1. Ti₂Pt₂InAl in P6̄m2: r²SCAN 3d-projected local density of states at the Fermi level per eV per titanium atom 1.07, 5d-projected local density of states at the Fermi level per eV per platinum atom 0.21, 5s-projected local density of states at the Fermi level per eV per indium atom 0.019, 5p-projected local density of states at the Fermi level per eV per indium atom 0.22, 3p-projected local density of states at the Fermi level per eV per aluminum atom 0.24
2. Cu₂MnGaTe₄ in I4̄2m: r2SCAN+rVV10 3d-projected local density of states at the Fermi level per eV per copper atom 0.33, 3d-projected local density of states at the Fermi level per eV per manganese atom 0.15, 4s-projected local density of states at the Fermi level per eV per gallium atom 0.009, 4p-projected local density of states at the Fermi level per eV per gallium atom 0.046, 5s-projected local density of states at the Fermi level per eV per tellurium atom 0.007, 5p-projected local density of states at the Fermi level per eV per tellurium atom 0.44
3. Cr₂MnCo in F4̄3m: r²SCAN 3d-projected local density of states at the Fermi level per eV per chromium atom 0.81, 3d-projected local density of states at the Fermi level per eV per manganese atom 0.39, 3d-projected local density of states at the Fermi level per eV per cobalt atom 0.75
4. Zr₄Ir₃Pt in Pm: r²SCAN 4d-projected local density of states at the Fermi level per eV per zirconium atom 0.92, 5d-projected local density of states at the Fermi level per eV per iridium atom 0.29, 5d-projected local density of states at the Fermi level per eV per platinum atom 0.19
5. MgAg6 in R-3m: r²SCAN 4d-projected local density of states at the Fermi level per eV per silver atom 0.037
6. Sc₅In₂Bi₂ in Cmce: r2SCAN+rVV10 3d-projected local density of states at the Fermi level per eV per scandium atom 0.85, 5s-projected local density of states at the Fermi level per eV per indium atom 0.009, 5p-projected local density of states at the Fermi level per eV per indium atom 0.13, 6s-projected local density of states at the Fermi level per eV per bismuth atom 0.003, 6p-projected local density of states at the Fermi level per eV per bismuth atom 0.025
7. Cu₂FeV₃(PO₄)₆ in P1: r2SCAN+U 3d-projected local density of states at the Fermi level per eV per copper atom 3.14, 3d-projected local density of states at the Fermi level per eV per iron atom 0.034, 3d-projected local density of states at the Fermi level per eV per vanadium atom 0.38, 3p-projected local density of states at the Fermi level per eV per phosphorus atom 0.014, 2p-projected local density of states at the Fermi level per eV per oxygen atom 0.056
8. Y₂Ni₂SiC in Immm: r²SCAN 4d-projected local density of states at the Fermi level per eV per yttrium atom 1.10, 3d-projected local density of states at the Fermi level per eV per nickel atom 0.64, 3p-projected local density of states at the Fermi level per eV per silicon atom 0.38, 2p-projected local density of states at the Fermi level per eV per carbon atom 0.40
9. Mg₅TiPt₆ in Immm: r²SCAN 3d-projected local density of states at the Fermi level per eV per titanium atom 0.94, 5d-projected local density of states at the Fermi level per eV per platinum atom 0.12
10. Mn₂GaC MAX phase: r²SCAN 3d-projected local density of states at the Fermi level per eV per manganese atom 0.65, 4s-projected local density of states at the Fermi level per eV per gallium atom 0.009, 4p-projected local density of states at the Fermi level per eV per gallium atom 0.11, 2p-projected local density of states at the Fermi level per eV per carbon atom 0.038
11. La₂Zr₃Ge₄ in P2₁/c: r²SCAN 5d-projected local density of states at the Fermi level per eV per lanthanum atom 0.71, 4f-projected local density of states at the Fermi level per eV per lanthanum atom 0.071, 4d-projected local density of states at the Fermi level per eV per zirconium atom 1.04, 4s-projected local density of states at the Fermi level per eV per germanium atom 0.009, 4p-projected local density of states at the Fermi level per eV per germanium atom 0.12
12. HgPu₂O₂ in I4/mmm: r²SCAN 5d-projected local density of states at the Fermi level per eV per mercury atom 0.015, 6d-projected local density of states at the Fermi level per eV per plutonium atom 0.30, 5f-projected local density of states at the Fermi level per eV per plutonium atom 1.30, 2p-projected local density of states at the Fermi level per eV per oxygen atom 0.042
13. ZrCu₉In₂ in R3̄m: r²SCAN 4d-projected local density of states at the Fermi level per eV per zirconium atom 1.67, 3d-projected local density of states at the Fermi level per eV per copper atom 0.14, 5s-projected local density of states at the Fermi level per eV per indium atom 0.053, 5p-projected local density of states at the Fermi level per eV per indium atom 0.49
14. Ba₂CuZn₃Sn₄ in P4̄m2: r²SCAN 5d-projected local density of states at the Fermi level per eV per barium atom 0.25, 3d-projected local density of states at the Fermi level per eV per copper atom 0.14, 3d-projected local density of states at the Fermi level per eV per zinc atom 0.008, 5s-projected local density of states at the Fermi level per eV per tin atom 0.027, 5p-projected local density of states at the Fermi level per eV per tin atom 0.39
15. YbTi(PO₄)₂ in C2/m: r2SCAN+U 5d-projected local density of states at the Fermi level per eV per ytterbium atom 0.009, 4f-projected local density of states at the Fermi level per eV per ytterbium atom 2.68, 3d-projected local density of states at the Fermi level per eV per titanium atom 1.14, 3p-projected local density of states at the Fermi level per eV per phosphorus atom 0.006, 2p-projected local density of states at the Fermi level per eV per oxygen atom 0.024
16. TbRuAsO in P4/nmm: r²SCAN 5d-projected local density of states at the Fermi level per eV per terbium atom 0.058, 4d-projected local density of states at the Fermi level per eV per ruthenium atom 0.71, 4s-projected local density of states at the Fermi level per eV per arsenic atom 0.001, 4p-projected local density of states at the Fermi level per eV per arsenic atom 0.11, 2p-projected local density of states at the Fermi level per eV per oxygen atom 0.013
17. Gd₃IrGa₂AlGe₂ in Amm2: r²SCAN 4s-projected local density of states at the Fermi level per eV per germanium atom 0.009, 4p-projected local density of states at the Fermi level per eV per germanium atom 0.077
18. Bi₂CoSbO₈ in Cmmm: r2SCAN+U 6s-projected local density of states at the Fermi level per eV per bismuth atom 0.21, 6p-projected local density of states at the Fermi level per eV per bismuth atom 0.006, 3d-projected local density of states at the Fermi level per eV per cobalt atom 0.062, 5s-projected local density of states at the Fermi level per eV per antimony atom 0.020, 5p-projected local density of states at the Fermi level per eV per antimony atom 0.017, 2p-projected local density of states at the Fermi level per eV per oxygen atom 0.12
19. Y₆In₅Sn in Immm: r²SCAN 4d-projected local density of states at the Fermi level per eV per yttrium atom 0.56, 5s-projected local density of states at the Fermi level per eV per indium atom 0.075, 5p-projected local density of states at the Fermi level per eV per indium atom 0.23, 5s-projected local density of states at the Fermi level per eV per tin atom 0.073, 5p-projected local density of states at the Fermi level per eV per tin atom 0.22
20. CaCu₆Sb₂ in P4/mmm: r²SCAN 3d-projected local density of states at the Fermi level per eV per calcium atom 0.23, 3d-projected local density of states at the Fermi level per eV per copper atom 0.10, 5s-projected local density of states at the Fermi level per eV per antimony atom 0.032, 5p-projected local density of states at the Fermi level per eV per antimony atom 0.45
21. Rh₅Zn₂Al in I4/mmm: r²SCAN 4d-projected local density of states at the Fermi level per eV per rhodium atom 0.84, 3d-projected local density of states at the Fermi level per eV per zinc atom 0.019, 3p-projected local density of states at the Fermi level per eV per aluminum atom 0.096
22. Ca₄Al in Ibam: r²SCAN 3d-projected local density of states at the Fermi level per eV per calcium atom 0.77, 3p-projected local density of states at the Fermi level per eV per aluminum atom 0.93
23. ScHf₂AlC in P4/mmm: r²SCAN 3d-projected local density of states at the Fermi level per eV per scandium atom 0.53, 5d-projected local density of states at the Fermi level per eV per hafnium atom 0.66, 3p-projected local density of states at the Fermi level per eV per aluminum atom 0.020, 2p-projected local density of states at the Fermi level per eV per carbon atom 0.055
24. YRh₂Si in P6₃/mmc: r²SCAN 4d-projected local density of states at the Fermi level per eV per yttrium atom 0.29, 4d-projected local density of states at the Fermi level per eV per rhodium atom 0.28, 3p-projected local density of states at the Fermi level per eV per silicon atom 0.30
25. LaMn₆GaGe₅ in Amm2: r²SCAN 5d-projected local density of states at the Fermi level per eV per lanthanum atom 0.40, 4f-projected local density of states at the Fermi level per eV per lanthanum atom 0.056, 3d-projected local density of states at the Fermi level per eV per manganese atom 0.43, 4s-projected local density of states at the Fermi level per eV per gallium atom 0.040, 4p-projected local density of states at the Fermi level per eV per gallium atom 0.14, 4s-projected local density of states at the Fermi level per eV per germanium atom 0.020
26. La8Nb7O22 in Ccc2: r²SCAN 5d-projected local density of states at the Fermi level per eV per lanthanum atom 0.12, 4f-projected local density of states at the Fermi level per eV per lanthanum atom 0.027, 4d-projected local density of states at the Fermi level per eV per niobium atom 0.003, 2p-projected local density of states at the Fermi level per eV per oxygen atom 0.003
27. BiAlSbO6 in P-31c: r²SCAN 6s-projected local density of states at the Fermi level per eV per bismuth atom 0.49, 6p-projected local density of states at the Fermi level per eV per bismuth atom 0.016, 3p-projected local density of states at the Fermi level per eV per aluminum atom 0.017, 5s-projected local density of states at the Fermi level per eV per antimony atom 0.006, 5p-projected local density of states at the Fermi level per eV per antimony atom 0.019, 2p-projected local density of states at the Fermi level per eV per oxygen atom 0.24
28. SrMg₁₁Au in C2/m: r²SCAN 4d-projected local density of states at the Fermi level per eV per strontium atom 1.37, 5d-projected local density of states at the Fermi level per eV per gold atom 0.054
29. YMg2Au2Ga2 in R-3m: r²SCAN 4d-projected local density of states at the Fermi level per eV per yttrium atom 1.20, 5d-projected local density of states at the Fermi level per eV per gold atom 0.10, 4s-projected local density of states at the Fermi level per eV per gallium atom 0.023, 4p-projected local density of states at the Fermi level per eV per gallium atom 0.63
30. La₃CoGa₁₀ in Pmmm: r²SCAN 5d-projected local density of states at the Fermi level per eV per lanthanum atom 0.53, 4f-projected local density of states at the Fermi level per eV per lanthanum atom 0.066, 3d-projected local density of states at the Fermi level per eV per cobalt atom 0.72, 4s-projected local density of states at the Fermi level per eV per gallium atom 0.016, 4p-projected local density of states at the Fermi level per eV per gallium atom 0.19
31. NiZr₂Se₆ in C2/m: r2SCAN+rVV10 3d-projected local density of states at the Fermi level per eV per nickel atom 0.64, 4d-projected local density of states at the Fermi level per eV per zirconium atom 0.24, 4p-projected local density of states at the Fermi level per eV per selenium atom 0.43
32. LiCeGe₂ in Pnma: r²SCAN 5d-projected local density of states at the Fermi level per eV per cerium atom 0.39, 4f-projected local density of states at the Fermi level per eV per cerium atom 0.31, 4s-projected local density of states at the Fermi level per eV per germanium atom 0.014, 4p-projected local density of states at the Fermi level per eV per germanium atom 0.14